With r2SCAN, we obtain for Al2C5Ti2W4 (P-6m2) a cohesion energy of 7.07 eV per atom and a N(EF) of 0.162 per eV per atom.

With r2SCAN, we obtain for Ba3Gd2La2O9 (R3) an enthalpy of formation of -3.34 eV per atom.